Simulation summary

* monoclinic HfO2 (P21/c), Se on O's site, on the O site with 3 Hf neighbours at a mean 2.08 Å, net spin 1 μB at charge +1 and 0 μB at charge 0: HISS (remark: it has rearranged away from the named sites; one charge is never the lowest (negative U); such values missed their lab check) emission width at 0 K (electron capture at charge +1) 0.57 eV
* beta-silicon nitride, Sn$_\text{Si}$ defect, net spin 0 μB at charge 0 and 1 μB at charge -1: HSE (remark: one charge is never the lowest (negative U); such values missed their lab check) emission width at 0 K (hole capture at charge -1) 0.58 eV